* amorphous ternary oxide containing indium and gallium in a mole ratio of 1 to 1, O atom (bonded to 3 Ga at 1.80 to 1.99 Å), quenched sample no. 1, free of defects: r²SCAN with semicore states (remark: such values missed their lab check; a learned potential made the glass) C_Q(¹⁷O) 5.19 MHz
* a-InGaZnO₄, O atom (bonded to 1 In, 2 Ga and 1 Zn; 3.76 Å from the defect) at an O vacancy (charge 0; the missing O was bonded to 1 In, 1 Ga and 1 Zn; nearest metals In at 1.8 Å, Zn at 1.9 Å, Ga at 2.3 Å, In at 2.9 Å and In at 3.5 Å): LAK on r²SCAN geometries (remark: such values missed their lab check; a learned potential made the glass) C_Q(¹⁷O) -3.08 MHz
* In-Ga-Zn oxide (amorphous, 4:2:3 metal atomic ratio), O atom (bonded to 2 In, 1 Ga and 1 Zn; 3.84 Å from the defect) at interstitial H (charge -1; as H on metal; nearest metals In at 1.7 Å, In at 2.1 Å, Zn at 2.9 Å, Ga at 3.0 Å and In at 3.1 Å): HSE06 on r²SCAN geometries (remark: such values missed their lab check; a learned potential made the glass; usually not the lowest form at this charge) C_Q(¹⁷O) 2.67 MHz
* In-Ga-Zn oxide (amorphous, 1:1:4 metal atomic ratio), O atom (bonded to 1 Ga and 2 Zn; 3.01 Å from the defect) at an O vacancy (charge +2; the missing O was bonded to 4 Zn; nearest metals Zn at 2.0 Å, Zn at 2.1 Å, Zn at 2.2 Å, Zn at 2.8 Å and Zn at 3.3 Å): r²SCAN (remark: such values missed their lab check; a learned potential made the glass) C_Q(¹⁷O) 3.03 MHz, η_Q 0.48
* amorphous In-Ga oxide (In:Ga = 3:1), O atom (bonded to 3 In and 1 Ga; 3.51 Å from the defect) at interstitial H (charge -1; as H on metal; nearest metals In at 1.8 Å, In at 2.0 Å, Ga at 2.8 Å, In at 3.0 Å and Ga at 3.7 Å): LAK on r²SCAN geometries (remark: such values missed their lab check; a learned potential made the glass; usually not the lowest form at this charge) C_Q(¹⁷O) 1.83 MHz
* amorphous ternary oxide containing indium and zinc in a mole ratio of 1 to 1, O atom (bonded to 1 In and 3 Zn; 3.10 Å from the defect) at an O vacancy (charge 0; the missing O was bonded to 2 In and 2 Zn; nearest metals Zn at 1.6 Å, In at 2.0 Å, Zn at 2.1 Å, In at 2.3 Å and Zn at 3.4 Å): HSE06 on r²SCAN geometries (remark: such values missed their lab check; a learned potential made the glass; it may ionize in a larger cell) C_Q(¹⁷O) 1.46 MHz
* amorphous In-Ga oxide (In:Ga = 1:2), O atom (bonded to 2 In and 1 Ga; 2.62 Å from the defect) at interstitial H (charge -1; as H on metal; nearest metals In at 1.8 Å, In at 2.0 Å, Ga at 2.8 Å, In at 3.0 Å and In at 3.6 Å): HSE06 on r²SCAN geometries (remark: such values missed their lab check; a learned potential made the glass; usually not the lowest form at this charge; includes a lasting rearrangement of the glass) C_Q(¹⁷O) 4.74 MHz
* In-Ga-Zn oxide (amorphous, 2:1:1 metal atomic ratio), O atom (bonded to 4 In; 2.78 Å from the defect) at interstitial H (charge +1; as a hydroxyl; nearest metals Zn at 2.5 Å, In at 2.7 Å, In at 2.8 Å, In at 3.2 Å and In at 3.2 Å): r²SCAN (remark: such values missed their lab check; a learned potential made the glass) C_Q(¹⁷O) -2.17 MHz, η_Q 0.55
* amorphous Ga2O3, O atom (bonded to 3 Ga; 2.80 Å from the defect) at an O vacancy holding one H (charge +1; as H on metal; the missing O was bonded to 3 Ga; nearest metals Ga at 1.7 Å, Ga at 1.8 Å, Ga at 2.4 Å, Ga at 3.0 Å and Ga at 3.1 Å): HSE06 on r²SCAN geometries (remark: such values missed their lab check; a learned potential made the glass; includes a lasting rearrangement of the glass) C_Q(¹⁷O) 6.66 MHz